First-principles data

Within r2SCAN+rVV10, the removal of one surface atom as SiCl2(g) on initially bare Si(100), with buckled dimers (p(2×2)), after adsorbing 5.1 HCl per nm² (1.18 nm² cell) (remark: not checked against measurements; a rebuilt layer, which a real surface needn't reach; an upper bound) is found to have a removal energy (at the easiest site found, with any ligands taken from the surface) of 2.17 eV.